First-principles data

With MACE-MPA-0 (machine-learned potential), we obtain for w-boron nitride [P63mc] (remark: doubtful: it includes the strain energy of another functional's geometry) an energy difference ΔE with respect to the Fmm2 phase of 87.65 meV/atom.